NbPb7S2 (niobium lead sulfide) (P-6m2), wavelength: 633, thickness: 10
functional: r2SCAN+rVV10
chroma C*: 2
share of sunlight that a flat surface absorbs: 26 %
share of daylight that a film 10 nm thick passes: 20 %
width of the hyperbolic range of photon energy: 0.00 eV

ThTc2Ru2B4 (thorium technetium ruthenium boride) (P42), wavelength: 633, thickness: 10
functional: r²SCAN
chroma C*: 1
share of sunlight that a flat surface absorbs: 47 %
share of daylight that a film 10 nm thick passes: 18 %
width of the hyperbolic range of photon energy: 0.00 eV